Calculated properties

* CoAl (P2_13, no. 198): MACE-MPA-0 (machine-learned potential) mean atomic volume 12.1 Å3/atom
* La2CdO2 (I4/mmm): vdW-DF-cx lowest Γ-point phonon frequency excluding acoustic modes (imaginary reported as negative) 84.89 cm-1
* SiGe (Imm2), at 2 GPa: GFN1-xTB (tight binding) calculated band gap 0.00 eV [measured: Si0.5Ge0.5 (alloy, amorphous): optical gap 1.43 eV (film, hydrogenated a-Si,Ge:H, about 50 at.% Ge, magnetron sputtered, Tauc plot)]
* Al2PbBr6 (R3, no. 146), same cell size and shape as Ga2PbBr6: r2SCAN+D3(BJ) calculated direct gap Eg,dir 2.947 eV
* Li2AgAuSnS4 (I222, no. 23): r2SCAN calculated band gap 1.20 eV
* Ir4Ga3Si (P4/mmm, no. 123): PBEsol (remark: without LO-TO splitting) top zone-centre optical mode 408 cm-1
* alpha-AgAlO2: PET-OMAD-S (machine-learned potential) bulk modulus K 165 GPa
* Ba6BiSb2Br3 (C2/m, no. 12): PBEsol transverse acoustic velocity vT in polycrystalline form 1.578 km s⁻¹, Debye temperature (elastic) 151.7 K
* CoGe2 (Cmce): r2SCAN (remark: without LO-TO splitting) top zone-centre optical mode 294 cm-1
* MnZnSn (P4/nmm), on the lattice of MnZnGe: LDA magnetic moment per atom 0.68 μB per atom
* Sn3Ge3S4Te2 (Cm): PBEsol average nearest-neighbor distance around S (CN = 3) 2.678 Å
* Hf2ThO3I6 (Cm, no. 8): r2SCAN+D3(BJ) average electron effective mass 0.53 mₑ